First-principles data

Calculations on a Ca2Th4P5(0001) slab in P-3m1, No. 164 with PET-MAD yield a MLIP molecular adsorption energy of H2O (MLIP-relaxed structures) of -0.78 eV.